alpha-quartz silicon dioxide (P3221), (F_{O}–As_{Si}) defect complex, charge -1, spin 1/2, about C1 symmetry, nucleus: As with 3 O at 1.83 to 2.04 Å, part of the defect and with the most spin / HSE06 (remark: this charge is never the stable one) / quadrupole coupling eQVzz/h of ⁷⁵As -266 MHz / field-gradient asymmetry η 0.39 / net spin on the atom (in its Voronoi cell) 0.685 electrons / net s spin on the atom (in its PAW sphere) 0.017 electrons / net p spin on the atom (in its PAW sphere) 0.381 electrons / net d spin on the atom (in its PAW sphere) 0.008 electrons
Ru5Si3 (Pbam), r²SCAN geometry, c < a < b setting / LAK + Boltzmann transport with a constant mean free path (remark: the same calculation in r2SCAN missed its lab check; the mean Hall coefficient's sign depends on the scattering that is assumed; so anisotropic that a polycrystal's value can lie far from the mean) / ordinary weak-field Hall coefficient at 295 K (negative if electron-like) (field along a) 0.463 ×10⁻¹⁰ m³/C / ordinary weak-field Hall coefficient at 295 K (negative if electron-like) (field along b) 0.037 ×10⁻¹⁰ m³/C / ordinary weak-field Hall coefficient at 295 K (negative if electron-like) (field along c) -2.46 ×10⁻¹⁰ m³/C / ordinary weak-field Hall coefficient at 295 K (negative if electron-like) (averaged over directions) -0.654 ×10⁻¹⁰ m³/C
aqueous cleavage of the Si-H bond of Si(NH2)3-H (a cluster model of hydrogen-rich nitride or polysilazane) by water, neat H₂O, associative path, 3 added explicit H₂O / PBE0-D3(BJ)/SMD//B3LYP-D4 (remark: this method missed its lab check; probably overstates the barrier, as another protonated group would leave first) / Gibbs energy barrier at 25 °C (largest rise from the reactants or any minimum reached first, even off the path) 91.4 kJ/mol / log10 of the Eyring rate per bond in s⁻¹ (25 °C, in pure water) -3.2
amorphous WO3 with 4.1 OH/nm² (model of the native oxide on W), HfCl4 adsorbed on a full inhibitor layer of bis(dimethylamino)dimethylsilane (bound by SiMe2(NMe2)2 + 2 H* → SiC4H13N* + C2H7N; 2.0 per nm²), less one molecule per cell,, 1.46 nm² of surface per supercell / transition-state theory on HSE06-D3(BJ)//r2SCAN+rVV10 (remark: not checked against measurements; one patch of a glass that a learned potential made; with estimated vibrations) / Arrhenius activation energy of molecular desorption (250 °C) 2.07 eV / log10 of the rate constant of molecular desorption in s⁻¹ (150 °C) -6.9 / log10 of the rate constant of molecular desorption in s⁻¹ (250 °C) -2.1 / log10 of the rate constant of molecular desorption in s⁻¹ (350 °C) 1.1
clean Ru(0001) surface, As atom (bonded to 3 Ru of the surface) of reacted AsH3 (split into As (on Ru) and 3 × H (on Ru)), adsorption density 0.99 nm⁻² / RPBE ΔSCF on r2SCAN+rVV10 geometries (remark: not checked against measurements; other products may be lower) / core-level As 3d5/2 binding-energy shift (relative to As bonded to 3 H in gaseous AsH3, after adding the adsorbate-free surface's work function) -3.73 eV
ZnO (zinc(II) oxide) (P63mc), N_O at a c-type screw threading dislocation, b = [0001], line direction [0001], lowest-energy core found, one defect every 10.4 Å along the line / r2SCAN (remark: not checked against measurements) / transition level above the bulk valence band (+2/+1, at the core) 0.53 eV / transition level above the bulk valence band (+1/-1, at the core) 0.89 eV / transition level above the bulk valence band (0/-1, in the bulk) 0.63 eV
aqueous conversion of [Cd(C6H5N3)(H2O)5]²⁺ (octahedral, singlet, ligand bound by 1 ring N, protonated at ring N) to [Cd(C6H5N3)(H2O)6]²⁺ (pentagonal bipyramidal, singlet, ligand bound by 1 ring N, protonated at ring N), balanced by liquid water; ligand, in any protonation state: benzotriazole / ωB97M-V/SMD//B3LYP-D4 with no outer waters (remark: not checked against measurements) / standard Gibbs energy change at 25 °C 14.8 kJ/mol
gas-phase reaction Al(N(CH3)2)(C2H5)2 → AlH(N(CH3)2)(C2H5) + C2H4 / transition-state theory on ωB97M-V//PBE0-D3(BJ) with Lindemann falloff (remark: this method missed its lab check on main-group rates) / log10 of the rate constant in s⁻¹ (300 °C, in 100 Pa of N2) -2.0
wurtzite aluminium nitride (P63mc), Mn_{Al} center, defect conc. 1E20/cm3, q = +2, 2 unpaired e⁻, directional avg., excl. free-carrier scattering / HSE06 (partly with r2SCAN force constants) + T-matrix and Boltzmann transport (remark: the same calculation in r2SCAN missed its lab check on dopants that give free carriers; the defect's scattering is probably a little low; leaves out scattering by the defect's spin or reorientation) / reduction of the lattice thermal conductivity at 300 K 44 % / added thermal resistivity at 300 K 2.3 m K/kW
InGaZnO4 in the amorphous state, O atom (bonded to 1 Ga and 2 Zn; 3.24 Å from the defect) at interstitial H (charge +1; as a hydroxyl; nearest metals In at 2.5 Å, Ga at 2.6 Å, Ga at 2.7 Å, Zn at 2.7 Å and In at 3.0 Å) / LAK on r2SCAN geometries (remark: such values missed their lab check; a learned potential made the glass) / quadrupole coupling C_Q of ¹⁷O 4.50 MHz
Si (Fd-3m), ordered alloy with Sn on 1 of 8 Si sites, neutral Si7Sn cell of symmetry P-43m, in tension along [111], other stresses relaxed / r2SCAN (remark: not checked against measurements; earlier instabilities weren't tested) / ideal tensile strength (first peak of the true stress) 18.2 GPa / engineering tensile strain at the peak stress 17.5 % / change in the ideal tensile strength from the pure host's -14.7 %
CoCp(CO)2 adsorbed on Si-terminated CoSi2(111) / optB88-vdW//rev-vdW-DF2 (remark: the same calculation in rev-vdW-DF2 missed its lab check on binding energies) / harmonic free energy of adsorption at 10 Pa (200 °C) 0.11 eV / harmonic free energy of adsorption at 10 Pa (300 °C) 0.40 eV / harmonic free energy of adsorption at 10 Pa (400 °C) 0.69 eV
the aqueous cleavage of the Si-H bond of Si(NH2)3-H (a cluster model of hydrogen-rich nitride or polysilazane) by OH⁻, 3 further explicit waters, etchant at 1 mol/L, associative path / B3LYP-D4/C-PCM (remark: this method missed its lab check) / Gibbs energy rise at 25 °C (between the two points that set ωB97M-V's barrier) 69.9 kJ/mol
acac transfer from adsorbed Al(acac)I2 to the Al/Co-terminated CoAl(110) surface to leave adsorbed AlI2, acac: acetylacetonate / harmonic transition-state theory on r2SCAN+rVV10//rev-vdW-DF2 (remark: the same calculation in rev-vdW-DF2 missed its lab check on barriers; an adsorbate has partly split; the program warned about an electronic state; the barrier may be far too high, as the path may not begin at the reactant's lowest pose; the slab's lower magnetic state isn't used) / log10 of the forward rate constant in s⁻¹ (200 °C) -5.1 / log10 of the forward rate constant in s⁻¹ (300 °C) -2.3 / log10 of the forward rate constant in s⁻¹ (400 °C) -0.2
gaseous NiCp(allyl)⁺, doublet, rearranged, cation of: (allyl)(cyclopentadienyl)nickel / ωB97X-D3(BJ) / Hirshfeld charge on the Ni atom 0.31 e / Hirshfeld spin population on the Ni atom 0.94
gaseous Zr(N(CH3)2)4, 10 Pa in 100 Pa N2 / unimolecular rate theory on ωB97M-V//PBE0-D3(BJ) (remark: this method missed its lab check on main-group rates) / log10 of an upper bound on the total one-step unimolecular decomposition rate in s⁻¹ (100 °C) -10.9 / log10 of an upper bound on the total one-step unimolecular decomposition rate in s⁻¹ (200 °C) -5.9 / log10 of an upper bound on the total one-step unimolecular decomposition rate in s⁻¹ (300 °C) -2.2 / log10 of an upper bound on the total one-step unimolecular decomposition rate in s⁻¹ (400 °C) 0.6 / temperature at which an upper bound on the total one-step unimolecular decomposition rate reaches 0.01 s⁻¹ 305 °C
amorphous Ga-Zn oxide (Ga:Zn = 5:1), Ga atom (neighbours O at 1.86, 1.92, 1.92, 2.04 and 2.13 Å; nearest metal Ga at 3.01 Å; 4.83 Å from the defect) at an O vacancy holding two H (charge +1; as H2; the missing O was bonded to 3 Ga; nearest metals Ga at 1.7 Å, Ga at 2.6 Å, Ga at 2.8 Å, Ga at 2.9 Å and Ga at 3.4 Å) / LAK on r2SCAN geometries (remark: a learned potential made the glass; this form is never the stable one in HSE06) / net s spin on the atom (in its PAW sphere) 0.003 electrons / net p spin on the atom (in its PAW sphere) 0.002 electrons / net d spin on the atom (in its PAW sphere) 0.001 electrons
12.5 cat.% La + 6.25 cat.% Si co-doped tetragonal Hf0.5Zr0.5O2 (P42/nmc) with compensating O vacancies on 3.12% of O sites, 0 GPa, Hf13Zr13La4Si2O62 quasirandom supercell, single configuration / r2SCAN (remark: not checked against measurements; the tetragonal cell is distorted, and is tetragonal only on average) / mean optical permittivity 4.65
wz-Al0.83Sc0.17N with a cation-site Gd concentration of 2.08%, 0 GPa, Al39Sc8GdN48 quasirandom supercell, single configuration / HSE06 (remark: the same calculation in r2SCAN+rVV10 missed its lab check) / electromechanical coupling kt² 12.3 %
NbAs (niobium monoarsenide) (I41md), freestanding 0.59 nm thick membrane with (001) surface orientation, made, 4 atomic planes, different top and bottom terminations (top: Nb), ordered array of 8.3 Cl adatoms per nm² on the upper surface, at 300 K, current flow in the better-conducting in-plane ⟨100⟩ direction / PBEsol + non-self-consistent spin-orbit coupling on rescaled r2SCAN geometries (remark: not checked against measurements) / ballistic conductance per width (Fermi level shifted by -0.2 eV) 6.02 G₀/nm / ballistic conductance per width (Fermi level shifted by -0.1 eV) 6.13 G₀/nm / ballistic conductance per width (Fermi level shifted by +0.1 eV) 5.32 G₀/nm / ballistic conductance per width (Fermi level shifted by +0.2 eV) 3.82 G₀/nm
free-standing Hf0.5Zr0.5O2 slab (parent phase: monoclinic P21/c, orientation: (110), cation layers: 8), layer-by-layer Hf/Zr alternation, 1 O-to-NH substitution(s) per surface in a 38 Å² cell / r2SCAN+rVV10 (remark: not checked against measurements; sensitive to the arrangement of H; the k-mesh can miss a band edge) / ionisation energy (face with the higher vacuum level) 5.44 eV / ionisation energy (face with the lower vacuum level) 5.39 eV / electron affinity (face with the higher vacuum level) 1.57 eV / electron affinity (face with the lower vacuum level) 1.52 eV / theoretical band gap (counting any surface states) 3.9 eV
one F atom replacing one O atom in amorphous In-Zn oxide (In:Zn atomic ratio 2:1), at an O site with original Zn–O bonds of 1.96 and 2.04 Å and In–O bonds of 2.13 and 2.20 Å, EF at the CBM, referenced to ½F2 and ½O2 / HISS (remark: a learned potential made the glass; not checked against measurements; one site in one model) / formation energy (charge +1) -0.91 eV
the reaction (Cp)* → cyclo[CCHCHCHCH]* + H* on Ni/Si-terminated NiSi(111) / r2SCAN+rVV10//rev-vdW-DF2 (remark: the same calculation in rev-vdW-DF2 missed its lab check) / activation barrier from the adsorbed reactant 1.68 eV
Heusler Pd2LiGe, geometry optimized at the r²SCAN level / PBEsol + Boltzmann transport with a constant mean free path (remark: the same calculation in r2SCAN missed its lab check; the lattice has imaginary phonons at 295 K in one or more functionals) / ordinary weak-field Hall coefficient at 295 K (negative if electron-like) -0.001 ×10⁻¹⁰ m³/C
amorphous phase of In-Ga-Zn-O with 2:1:1 cation stoichiometry, H atom (neighbours Ga at 1.53 Å (which has 3 O); nearest O at 2.14 and 2.80 Å) at an O vacancy holding one H (charge -1; as H on metal; the missing O was bonded to 1 Ga and 2 Zn; nearest metals Zn at 1.6 Å, Ga at 1.6 Å, Zn at 2.2 Å, Zn at 2.6 Å and In at 3.3 Å) / r2SCAN (remark: such values missed their lab check, which had only other elements; a learned potential made the glass; the structure isn't a minimum in HSE06; it may ionize in a larger cell; metals trap two of the electrons, and in HSE06 such forms are almost never as stable as charge +1) / quadrupole coupling C_Q of ²H 0.080 MHz / field-gradient asymmetry η 0.11
clean Cu(111) surface, reaction HfCp(NMe2)3 → Hf(C5H5)(NMe2)2* + NMe2* (HfCp(NMe2)3 = (cyclopentadienyl)tris(dimethylamido)hafnium) at a full inhibitor layer of pyrrole (bound by pyrrole → C4H4N* + ½ H2; 4.0 per nm²), 1.48 nm² of surface per supercell / optB88-vdW//r2SCAN+rVV10 (remark: not checked against measurements; an unconfirmed saddle; the inhibitors move aside, over an unknown barrier) / transition-state energy (relative to the separated reactants) 0.22 eV / activation barrier (from the adsorbed state) 1.36 eV / shift of the transition-state energy by the inhibitor (inhibited less uninhibited surface, each at its best site) 0.62 eV
Ca-Ge codoped zincblende GaN with 8.33% and 8.33% of the cations replaced, respectively, 0 GPa, Ga40Ca4Ge4N48 quasirandom supercell, single configuration / r2SCAN+rVV10 / effective coordination number of N 3.8 / mean bond length of N 1.948 Å
*Ru(PF3)3 → *Ru(PF3)2 + *PF3 on the Al-terminated (100) facet of RuAl / harmonic transition-state theory on r2SCAN+rVV10//rev-vdW-DF2 (remark: the same calculation in rev-vdW-DF2 missed its lab check on barriers; the barrier may be too low, as DFT didn't follow the whole path) / log10 of the forward rate constant in s⁻¹ (200 °C) -2.9 / log10 of the forward rate constant in s⁻¹ (300 °C) 0.0 / log10 of the forward rate constant in s⁻¹ (400 °C) 2.1
pre-reaction complex of the gas-phase oxidative addition MoI4 + SiH4 → MoH(SiH3)I4, spin multiplicity 3 / ωB97X-D3(BJ) / Si-H distance (bond that the reaction breaks) 1.48 Å / Si-H Mayer bond order (bond that the reaction breaks) 0.94 / Mo-Si distance (bond that the reaction forms) 4.42 Å / Mo-Si Mayer bond order (bond that the reaction forms) 0.00 / Mo-H distance (bond that the reaction forms) 3.45 Å / Mo-H Mayer bond order (bond that the reaction forms) 0.00
oxygen vacancy near the a-Al2O3/a-SiO2 interface, within a-Al2O3, 0.5 Å beyond interface 2, first shell of 3 Al / HSE06 (remark: one site in one model) / net spin moment (charge state +2) 0.00 μB / shortest distance across the vacancy, Al-Al (charge state +2) 3.23 Å
polar Pca2₁ ZrO2 containing Ba on 6.25% of cation sites together with compensating O-site vacancies on 3.12% of O sites, (111)-oriented film, ε = +2% (biaxial), one Zr30Ba2O62 special quasirandom structure, monodomain, x1 along the long cell axis, x3 along P referenced to fluorite / r2SCAN (remark: not checked against measurements; the polar phase is strongly distorted) / elastic constant C44 66 GPa / elastic constant C55 35 GPa / elastic constant C66 36 GPa
amorphous SiO2 with one OH group to six Si (modelled as Si36O75H6), reaction Si-O + HF → Si-F + H-O of one molecule with one Si-O bond, at one 1.62 Å bond picked as typical, with the attacked Si bonded to 4 O, and the leaving O to 2 Si at an angle of 142° to the bond, in the product / r2SCAN+rVV10 (remark: the glass is a bond-switching model) / distance from the attacked Si to the leaving O 2.72 Å / distance from the attacked Si to the molecule's F 1.59 Å / distance from the molecule's F to the transferred H 3.25 Å / distance from the leaving O to the transferred H 0.97 Å